Simulation summary

Compound; Space group; Case; Method; Result
Cu2Al; Cmmm; -; DFT-r2SCAN; density of states within about 0.2 eV of the Fermi energy 0.236 states/eV per atom
TiIr4Pt; F-43m; -; DFT-PBEsol; "density of states within about 0.2 eV of the Fermi energy 1.267 states/eV per atom; modulus of rigidity (Hill average) 105.4 GPa; E_VRH 281.6 GPa; elastic constant C11 400.1 GPa; elastic constant C12 229.2 GPa; elastic constant C44 121.3 GPa"
YNi3Cu2; P6/mmm; +0.75% biaxial strain in the (0001) plane; vdW-DF3-opt2; "density of states within about 0.2 eV of the Fermi energy 0.689 states/eV per atom; strain-induced change in total energy 0.864 meV/atom; mean in-plane stress σ∥ (positive = tensile) 1.978 GPa"
YPd₂Cd; P6₃/mmc, no. 194; at 9 GPa; DFT-HSE06; density of states within about 0.2 eV of the Fermi energy 0.342 states/eV per atom
CaIr₂B₂; Fddd, no. 70; on the lattice of SrIr2B2; r2SCAN+SOC; density of states within about 0.2 eV of the Fermi energy 0.163 states/eV per atom
WNb₂CN₂; Amm2, no. 38; -; rMS-RPBEl; density of states within about 0.2 eV of the Fermi energy 0.112 states/eV per atom
rock-salt ScN; Fm-3m; +3% uniaxial strain along [111]; WC; density of states within about 0.2 eV of the Fermi energy 0.027 states/eV per atom
SrZrAu₂; P4/mmm, no. 123; on the lattice of SrZrPt2; vdW-DF2; "density of states within about 0.2 eV of the Fermi energy 1.044 states/eV per atom; mean carrier speed at the Fermi energy 3.013 10⁵ m/s"